Task: estimate the DFT-PBEsol result for GeSn3 (Pmmn).
Answer: average volume per atom 31.5 Å3/atom

Q: What does DFT-PBEsol give for dolomite-type MgCdC2O6 (R-3) (-3% uniaxial strain along [11-20]) (remark: doubtful)?
A: The m_e* is 0.90 mₑ.